{"formula": "chlorinated HfO2(-111) (monoclinic) with 2.3 terminal Cl and 6.9 bridging Cl per square nanometre", "case": "recoil ejection of HfCl3 from the surface, outward kick normal to the surface on all of HfCl3 including shared ligands, 4 Hf-O and 5 Cl-Hf bonds to the surface, Hf 2.16 Å below the highest atom, A = 1.31 nm², T = 0 K", "xc": "RPBE on r2SCAN geometries", "remark": "not checked against measurements", "rigid separation energy of neutral HfCl3 from the surface (no atoms relaxed) [eV]": 11.65}
{"formula": "the reaction Cu(hfac)(vtms)* → Cu(CF3C(O)CC(CF3)O)(vtms)* + H* on Al-terminated θ-CuAl2(001) precovered with 15.9 Al per nm²", "case": "1.83 nm² cell, hfac: hexafluoroacetylacetonate, vtms: vinyltrimethylsilane, SiC5H12", "xc": "harmonic transition-state theory on r2SCAN+rVV10//rev-vdW-DF2", "remark": "the same calculation in rev-vdW-DF2 missed its lab check on clean surfaces' barriers; the barrier may be far too high, as the path may not begin at the reactant's lowest pose; may be too fast, as any rise to the separated fragments isn't counted", "log10 of the reaction probability per gas-surface collision at 300 °C": 0.0}
{"formula": "adsorbate-free Mo(110)", "case": "band of the antisymmetric deformation of CH3 bonded to Mo and Si (mixed with the umbrella of CH3 bonded to Mo and Si; the lower in wavenumber of 2 such; one mode per cell) at the reacting site after the step SiHMe3 → SiMe3* + H*, 1.1 nm² surface cell", "xc": "PBEsol", "remark": "not checked against measurements; the product may have lower forms", "per-cell infrared absorption intensity for light polarized normal to the surface [km/mol]": 0.0}
{"formula": "Ti2AlC", "sg": "P63/mmc", "case": "Ga diffusing by the vacancy mechanism, substitutional on the Al site, paired with V_Al", "xc": "optB86b-vdW on r2SCAN geometries", "remark": "not checked against measurements; activation energies built on it missed their lab check", "migration energy in the (001) plane [eV]": 0.81, "maximum saddle-point energy of the dopant-moving jumps, with the lowest dopant–vacancy pair as zero [eV]": 0.66}
{"formula": "amorphous Al2O3 on amorphous InGa3Zn2O8", "case": "O atom (bonded to 1 S at 1.50 Å and 1 Zn at 2.04 Å with an angle of 128°; bonded to the added S; 1.5 Å into the amorphous InGa3Zn2O8 from the interface) at an O vacancy with added S (charge +6; 0.3 Å into the amorphous InGa3Zn2O8 from the interface) in a stack", "xc": "HSE06", "remark": "one small model of the interface; includes a wider rearrangement of the stack; an unsure alignment; atoms move off their sites; the passivant doesn't stay bonded at the defect", "ground-state O partial charge from intrinsic atomic orbitals [e]": -0.91}
{"formula": "reaction Ir(CH2CHCHCH2)(Cp)* → Ir(CH2CHCCH2)(Cp)* + H* on Ir(211) precovered with 1.6 (Cp) per nm²", "case": "supercell area of 1.82 nm²", "xc": "RPBE//rev-vdW-DF2", "energy barrier for the surface reaction from the adsorbed initial state [eV]": 0.67, "transition-state level on the energy profile, with the gas-phase reactant as zero [eV]": -0.81}
{"formula": "amorphous GaZnO_x (Ga/Zn = 1/1)", "case": "O atom (bonded to 2 Ga and 1 Zn; 2.83 Å from the defect) at an O vacancy holding one H (charge +1; as H on metal; the missing O was bonded to 2 Ga and 1 Zn; nearest metals Ga at 1.8 Å, Zn at 2.0 Å, Ga at 2.8 Å, Ga at 3.5 Å and Ga at 3.6 Å)", "xc": "r2SCAN", "remark": "not checked against measurements; a learned potential made the glass; without the cell's charged background, about 0.2 eV higher per unit of positive charge; with the core hole its sign may differ", "initial-state contribution to the O 1s binding energy shift from the average over O atoms in the defect-free film [eV]": -0.06, "initial-state O 1s core-level binding energy shift relative to the same atom in the defect-free structure [eV]": 0.08}
{"formula": "amorphous GaZnO_x (Ga/Zn = 1/5)", "case": "O atom (neighbours Zn at 1.91 Å (which has 4 O), Zn at 1.99 Å (4 O), Zn at 2.02 Å (5 O), Zn at 2.03 Å (4 O); 3.3 Å from the defect) at an O vacancy (charge 0; the missing O was bonded to 2 Ga and 1 Zn; nearest metals Ga at 1.3 Å, Ga at 1.5 Å, Zn at 2.6 Å, Zn at 3.1 Å and Zn at 3.1 Å), 1 eV smearing, energy calibration from the experimental ZnO peak position", "xc": "LAK with a full core hole on r2SCAN geometries", "remark": "not checked against measurements; a learned potential made the glass", "O K-edge σ_abs at peak 1 of 2 [Mb]": 1.18, "O K-edge absorption cross section at the 2nd of 2 peaks [Mb]": 0.45}
{"formula": "rutile SnO2", "sg": "P42/mnm", "case": "Li interstitial, defect charge +1, concentration 1e20 cm⁻³, carrier-phonon scattering not included", "xc": "r2SCAN + T-matrix and Boltzmann transport", "remark": "this method missed its lab check on dopants that give free carriers; the defect's scattering is probably a little low", "lattice thermal conductivity perpendicular to the c axis at 300 K [W/m-K]": 34.1, "c-axis lattice thermal conductivity κL at 300 K [W/m-K]": 51.9}
{"formula": "initially bare Rh(100), after adsorbing 10.5 Cl per nm²", "case": "removal of one surface atom as RhCl3(g), 1.15 nm² cell", "xc": "r2SCAN+rVV10", "remark": "not checked against measurements; an upper bound; its electronic state is in doubt; r2SCAN+rVV10's magnetism here may be an artefact", "removal energy of the most easily removed site found, with surface species providing any ligands [eV]": 4.06}
{"formula": "B on Si's site with added H near the interface of pseudomorphic Si0.75Ge0.25 on Si(001)", "case": "distance from interface 1 into the Si: 3.4 Å", "xc": "r2SCAN", "remark": "one site in one model; a metastable level in HSE06; the passivant doesn't stay bonded at the defect; the same calculation in HSE06 missed its lab check", "energy of the -1/-2 transition level relative to the valence-band edge of Si0.75Ge0.25 [eV]": 0.27}
{"formula": "the transition state for diffusion of H into the Si-terminated hexagonal MoSi2(10-11) surface", "case": "the most weakly bound atom of an adsorbed layer of 9.8 H atoms/nm² (7 per cell), with the others left on the surface, between its most stable site up to 2.15 Å deep and that 2.15 to 4.3 Å deep", "xc": "rev-vdW-DF2", "perpendicular height of hydrogen measured from the outermost atoms of the clean surface [angstrom]": -3.27, "d_min(H–Si) [angstrom]": 1.63, "d_min(H–Mo) [angstrom]": 1.74, "nearest-neighbor H–H distance between this atom and the rest of the layer [angstrom]": 4.27, "Bader charge of the hydrogen atom [e]": -0.65}
{"formula": "the gas-phase ligand exchange TaH2Cl3 + BH3 → TaH3Cl2 + BH2Cl", "xc": "ωB97M-V//ωB97X-D3(BJ)", "remark": "not checked against measurements", "enthalpy change of the reaction at 298 K [kJ mol⁻¹]": 45.6, "reaction Gibbs energy ΔrG at 100 °C and 1 bar [kJ mol⁻¹]": 37.3, "reaction Gibbs energy ΔrG at 200 °C and 1 bar [kJ mol⁻¹]": 34.8, "reaction Gibbs energy ΔrG at 300 °C and 1 bar [kJ mol⁻¹]": 32.4, "reaction Gibbs energy ΔrG at 400 °C and 1 bar [kJ mol⁻¹]": 29.9}
{"formula": "LiNbO3-type LiTaO3", "case": "Sc replacing Ta", "xc": "DD-RSH-CAM", "remark": "this charge state isn't settled", "nearest-neighbour distance dNN of Sc (neighbour: O), charge +4 [angstrom]": 1.90, "off-centre displacement of the Sc atom at charge +4 [angstrom]": 0.50, "nearest-neighbour distance dNN of Sc (neighbour: O), charge +3 [angstrom]": 1.88, "off-centre displacement of the Sc atom at charge +3 [angstrom]": 0.77, "nearest-neighbour distance dNN of Sc (neighbour: O), charge +1 [angstrom]": 1.94, "off-centre displacement of the Sc atom at charge +1 [angstrom]": 0.50}
{"formula": "a 5-atom In cluster on monolayer 1T-SnS2", "case": "lowest heaped or upright form", "xc": "r2SCAN+rVV10", "minimum In–In distance within the cluster [angstrom]": 3.14, "d_min to surface S [angstrom]": 2.69, "total Bader charge of the cluster [e]": 2.71, "net Hirshfeld spin moment of the cluster [μB]": 0.0, "cluster adhesion energy referenced to the unrelaxed gas-phase cluster in its supported shape (positive means bound) [eV]": 5.61}
{"formula": "the aqueous cleavage of the Si-N bond of Si(OSiH3)3-NHSiH3 (a cluster model of silicon oxynitride) by HO2⁻ (keeping its O-O bond)", "case": "3 further explicit waters, etchant at 1 mol/L, associative path", "xc": "r2SCAN-D4/SMD//B3LYP-D4", "remark": "this method missed its lab check; the change with temperature is unreliable; ωB97M-V's Si-N barriers are far below those from measured etch rates", "base-10 logarithm of the per-bond Eyring rate in s⁻¹ at 80 °C and an etchant concentration of 1 mol L⁻¹": 7.3}
{"formula": "zinc-blende Si0.5Ge0.5", "case": "Sn replacing Ge paired with the F interstitial, an ordered alloy, charge +1, C1 but nearly Cs symmetry, local vibrational mode: the 2nd highest of 5 found about its light atoms, mostly of atoms other than the defect's F", "xc": "r2SCAN", "remark": "the defect has a further local mode, which wasn't calculated", "fraction of the mode's kinetic energy on a Si atom 1.68 Å from the defect's F atom": 0.42, "fractional contribution to the mode kinetic energy from a Si atom in the neighbourhood of the defect": 0.12}
{"formula": "α-cristobalite SiO2(101) with 4.9 single Si-OH groups per nm²", "case": "reaction O-Y(MeCp)2* + O3 → O-Y(MeCp)(MeCpO3)* (oxidant's insertion; following O-H* + Y(MeCp)3 → O-Y(MeCp)2* + MeCpH; the grafted Y is bonded to one O and one OH of the surface), 1.63 nm² supercell", "xc": "r2SCAN+rVV10", "remark": "not checked against measurements", "reaction energy relative to the separated reactants [eV]": -1.27}
{"formula": "polar orthorhombic (Pca21) HfO2 with Be on 3.12% of the cation sites and compensating vacancies on 1.56% of the O sites", "case": "(111) film at +2% biaxial strain, one quasi-random Hf31BeO63 cell, uniform polarization reversal with the polar and spacer layers swapping roles", "xc": "PBEsol", "remark": "not checked against measurements; another path to the same state is lower", "ΔEsw (switching barrier) [meV per formula unit]": 72.4}
{"formula": "MoF4 adsorbed on Si-terminated Mo3Si(110) with 17.7 × 10¹⁴ atoms/cm² of predeposited Si", "case": "supercell area of 1.35 nm²", "xc": "rev-vdW-DF2", "remark": "this method missed its lab check on clean surfaces; the surface itself rearranges; the search may have missed a lower arrangement of the layer", "adsorption energy, with more negative values meaning stronger binding [eV]": -2.00}
{"formula": "α-Al2O3", "sg": "R-3c", "case": "Sc on Al's site, charge -1, spin 1/2, about C1 symmetry, nucleus: Sc with 6 O at 2.04 to 2.19 Å, part of the defect and with the most spin", "xc": "HSE06", "remark": "not checked against measurements", "eQV_zz/h at the ⁴⁵Sc nucleus [MHz]": 10.3, "η_EFG": 0.33}
{"formula": "adsorbate-free W(110)", "case": "C atom (bonded to 3 H and C) of intact adsorbed Si(nPr)Cl3, surface coverage 0.88 nm⁻²", "xc": "RPBE ΔSCF on r2SCAN+rVV10 geometries", "remark": "its lab check passed, but had no case like this; at best metastable, as a reacted form is lower", "BE(C 1s) relative to the Fermi edge with single-line experimental calibration [eV]": 284.79}
{"formula": "NbB2", "sg": "P6/mmm", "case": "Na migration by the vacancy mechanism, on Nb's site, paired with a vacancy of Nb", "xc": "PBEsol on r2SCAN geometries", "remark": "the same calculation in r2SCAN missed its lab check", "Ea for diffusion at constant cv [eV]": 6.58}
{"formula": "the reaction Co(Cp)* → Co(cyclo[CCHCHCHCH])* + H* on Co/Si-terminated CoSi2(110)", "xc": "optB88-vdW//rev-vdW-DF2", "remark": "the same calculation in rev-vdW-DF2 missed its lab check", "energy barrier for the surface reaction from the adsorbed initial state [eV]": 1.00}
{"formula": "PtAl2", "sg": "Fm-3m", "case": "freestanding 0.47-nm-diameter nanowire oriented along the [100] direction, longitudinal transport at 300 K, one 6-atom Al4Pt2 unit per period", "xc": "PBEsol on rescaled r2SCAN geometries", "remark": "not checked against measurements", "G_ball (ΔEF = -0.2 eV) [G₀]": 1.02, "G_ball (ΔEF = -0.1 eV) [G₀]": 1.46, "G_ball (ΔEF = +0.1 eV) [G₀]": 1.77, "G_ball (ΔEF = +0.2 eV) [G₀]": 1.07}
{"formula": "C dangling bond on a top-layer C_Si antisite back-bonded to three C atoms near the polar-face SiO2/4H-SiC interface (model 4)", "case": "0.9 Å into the 4H-SiC from interface 1, the Si face, (0001), of 4H-SiC against SiO2, total charge -1, reaction: C-H → bare C + H in a nearby bond", "xc": "HISS + transition-state theory with a kT/h prefactor", "remark": "one path at one site in one model; the bonds that change differ from those named; the products have a lower arrangement; the same calculation in HSE06 missed its lab check", "zero-point-corrected log10 of the reverse reaction rate in s⁻¹ at 125 °C": -5.4, "zero-point-corrected log10 of the reverse reaction rate in s⁻¹ at 400 °C": 2.3}
{"formula": "β-Ga2O3", "case": "Ca replacing Ga paired with a vacancy on the Ga sublattice, on Ga bonded to 4 O at 1.84 Å on average and Ga bonded to 6 O at 2.00 Å on average, magnetization 1 μB per cell at charge -1 and 0 μB per cell at charge -2", "xc": "r2SCAN", "remark": "one charge is never the lowest (negative U)", "ΔQ (-1/-2) [amu^½ Å]": 3.88, "maximum ionic displacement between the -1 and -2 charge states [angstrom]": 0.46}
{"formula": "bare RuO2(110)", "case": "ordered monolayer of the amine C8H19N (R-NH2 → RNH2*, R = octyl), 2.55 molecules per nm², 1 per cell", "xc": "r2SCAN+rVV10 on rev-vdW-DF2 geometries", "remark": "not checked against measurements; r2SCAN+rVV10's magnetism here may be an artefact", "work function of the bare surface [eV]": 5.60}
{"formula": "adatom of Ni on the Se face of free-standing Janus 2H-MoSSe monolayer", "xc": "r2SCAN+rVV10", "remark": "such values missed their lab check", "ε(+/0) − Ev [eV]": -0.08, "Ec − ε(+/0) [eV]": 1.75, "(+1/0) transition level referenced to vacuum [eV]": -5.96}
{"formula": "(0001) surface of β-Si3N4 with NH2 and NH coverages of 6.0 and 6.0 nm⁻²", "case": "C atom (in C8H21N3Ta; bonded to 3 H and C; one of 5 alike) of the adsorbed product of the step N-Ta(NtBu)(NEt2)2* + NH3 → N-Ta(NtBu)(NH2)(NEt2)* + HNEt2 (earlier: Ta(NtBu)(NEt2)3 binds at N-H and loses NEt2 as HNEt2), surface coverage 0.67 nm⁻²", "xc": "PBEsol ΔSCF on r2SCAN+rVV10 geometries", "remark": "its lab check passed, but had no case like this; the product may have lower forms", "EB(C 1s) (adsorbate-free surface E_vac = 0, calibrated to one experimental line) [eV]": 289.04}
{"formula": "tetragonal SrTiO3", "case": "Rh replacing Ti, spin magnetic moments of 2 and 1 μB in charge states +1 and 0, respectively", "xc": "DD-r2SCAN", "remark": "depends on the cell's size; may include a distortion of the host itself", "ΔQ (+1/0) [amu^½ Å]": 1.70, "maximum ionic displacement between the +1 and 0 charge states [angstrom]": 0.10}
{"formula": "amorphous InGaO_x (In/Ga = 3/1)", "case": "O atom (bonded to 3 In and 1 Ga; 2.70 Å from the defect) at interstitial H (charge -1; as a hydroxyl; nearest metals In at 2.4 Å, In at 2.6 Å, In at 2.8 Å, In at 2.8 Å and In at 3.5 Å)", "xc": "r2SCAN", "remark": "not checked against measurements; a learned potential made the glass; it may ionize in a larger cell; metals trap two of the electrons, and in HSE06 such forms are almost never as stable as charge +1; includes a lasting rearrangement of the glass; without the cell's charged background, about 0.2 eV higher per unit of positive charge; with the core hole its sign may differ", "initial-state contribution to the O 1s binding energy shift from the average over O atoms in the defect-free film [eV]": 0.20, "initial-state O 1s core-level binding energy shift relative to the same atom in the defect-free structure [eV]": 0.29}